At the PBE level, the neutral V_Zn defect in ZnMg3O4 (space group Pm-3m) (vs. pure elements, 32 atoms/cell) shows a defect formation enthalpy ΔHf of 3.7 eV. According to GW (G0W0@PBE), Al4As3P (space group P-43m) has a calculated band-gap energy of 1.9 eV.